GaAlNSb [Cc] by HSE06 (remark: doubtful) → hole mass (harmonic mean over directions) 0.883 m_e
ordered Mg0.8Zn0.2O [Immm] by PBEsol → bulk modulus 166 GPa
HfZrVN2 [R3m] by HSEsol → volume 12.2 Å³/atom
BaO2 [Cmcm], uniaxially strained by -2.4% along [010] by B3LYP → computed band gap 4.54 eV
Sr2PtH4 [I4/mmm], +1% isotropic strain within the (001) plane by HSE06 → lattice constant a 3.875 Å, lattice constant c 13.97 Å, density 5.926 g/cm³, mean distance to the nearest neighbour 2.096 Å, shortest distance from Sr to its first shell of neighbours 2.429 Å, longest distance from Sr to its first shell of neighbours 2.766 Å
ZnSiO3 [R3c] by r2SCAN+D3(BJ) → mean electron mass 0.35 m_e
Cd3PbSe4 [R3m] by r²SCAN → volume 31.2 Å³/atom
Ca2Ru2GaSi [P4mm] by r²SCAN → lattice constant a 4.367 Å, lattice constant c 6.477 Å, density 5.111 g/cm³, mean distance to the nearest neighbour 2.607 Å, mean distance from Ru to its 4 nearest neighbours 2.440 Å
Zn3In [P63/mmc] by r²SCAN → density 7.285 g/cm³, mean distance to the nearest neighbour 2.703 Å, lattice constant a 5.457 Å, lattice constant c 5.496 Å, mean distance from the In site to its 12 nearest neighbours 2.953 Å
La3SeS2 [P-3m1], constrained to the Y3SeS2 lattice by PBEsol → density of states within about 0.2 eV of the Fermi level 0.469 states/eV per atom, Drude plasma energy (mean over directions) 5.726 eV, Drude plasma energy (in the basal plane) 5.715 eV, Drude plasma energy (along c) 5.749 eV, resistivity times mean free path, ρλ (mean over directions) 11.74 10⁻¹⁶ Ω m², resistivity times mean free path, ρλ (in the basal plane) 11.63 10⁻¹⁶ Ω m²
VMnAl2 [F-43m] by HSE06 → energy of formation 0.14 eV/atom
BeZn7S5Se3 [P3m1] by PBEsol → mean electron mass 0.16 m_e
In5Ga2Sb3As4 [R3m], uniaxially strained by -2.4% along [0001] by CHGNet 0.3.0 (machine-learned potential) (remark: without LO-TO splitting) → top optical phonon 167 cm-1
Rb2K2Sr3CaBi4 [Fmm2], constrained to the Rb2K2Sr3CaSb4 lattice by HSE06 → computed smallest direct gap 1.407 eV
MgLaAg2 [R-3m] by PBEsol → resistivity times mean free path, ρλ (mean over directions) 11.34 10⁻¹⁶ Ω m², resistivity times mean free path, ρλ (in the basal plane) 9.503 10⁻¹⁶ Ω m², resistivity times mean free path, ρλ (along c) 18.48 10⁻¹⁶ Ω m², Poisson's ratio (Hill average) 0.332, longitudinal speed of sound in a polycrystal 3.623 km/s, transverse speed of sound in a polycrystal 1.819 km/s
AlNbO4 [P2/c] by PBEsol (remark: doubtful) → hole mass (harmonic mean over directions) 2.068 m_e
Ti2AgAu5 [Cmmm] by HSE06 (remark: doubtful: the cell and its end members may not have kept one structure) → energy of mixing from TiAu3 and TiAg3 in the I4/mmm structure -24.60 meV/atom
BaV2F6 [P-31m] by TM (remark: not the ground state) → net moment 0.67 μB/atom
ordered Ta0.5Nb0.5Si2 [Cm] by PET-MAD-S 1.6 (machine-learned potential) → energy of formation -0.08 eV/atom
Rh2MgIn [P4/mmm] by RPA@r2SCAN → energy of formation -0.53 eV/atom
NiWTe [P3m1] by rVV10 → elastic constant C13 65.71 GPa, elastic constant C33 171.6 GPa, elastic constant C44 10.42 GPa, Poisson's ratio (Hill average) 0.375, longitudinal speed of sound in a polycrystal 3.220 km/s
Ti3Ru4Ta [Pmmm] by MACE-MPA-0 (machine-learned potential) (remark: without LO-TO splitting) → top optical phonon 274 cm-1
Ca2ThS4 [Cmmm], -4.5% strain along [001], no Poisson relaxation by LDA → computed band gap 1.85 eV
Na2CuAs [Cmcm], +2% uniaxial strain along [001] by r²SCAN → energy relative to the unstrained cell 1.241 meV/atom, uniaxial stress, positive in tension 0.935 GPa
GaAlAsSb [R3m] by PET-OMat-S (machine-learned potential) → energy of formation -0.22 eV/atom
ordered In0.4Al0.6P [I-4m2] by LDA (remark: doubtful) → mean electron mass 0.33 m_e
ScHfN [P-6m2] by PBEsol (remark: without LO-TO splitting) → top optical phonon 579 cm-1
AgAcPH [P4/nmm] by SevenNet-0 (machine-learned potential) → elastic constant C44 43.27 GPa, Poisson's ratio (Hill average) 0.335, longitudinal speed of sound in a polycrystal 3.833 km/s, transverse speed of sound in a polycrystal 1.911 km/s, elastic Debye temperature 240.1 K
NbRu7 [Fmm2] by PBEsol → density of states within about 0.2 eV of the Fermi level 0.864 states/eV per atom, shear modulus (Hill average) 181.3 GPa, Young's modulus (Hill average) 457.5 GPa, Poisson's ratio (Hill average) 0.262, longitudinal speed of sound in a polycrystal 6.827 km/s, transverse speed of sound in a polycrystal 3.877 km/s
CsRbO2 [C2221] by MACE-MPA-0 (machine-learned potential) → volume 26.3 Å³/atom
beta′-MoO3 [P21/c], +2% isotropic strain within the (001) plane by PBEsol (remark: doubtful) → static permittivity 43.8; vs measured: unstrained MoO3 (Pnma): static permittivity = 18 (298 K, at 1-40 kHz)
white tin (Sn), uniaxially strained by -1.5% along [110] by TPSS → density of states within about 0.2 eV of the Fermi level 0.476 states/eV per atom, mean Fermi velocity 12.69 10⁵ m/s